Simulation summary

| compound | symmetry | functional | mean atomic volume [Å³ per atom] |
|---|---|---|---|
| YScAl₂O₆ | R32 | DFT-PBE | 10 |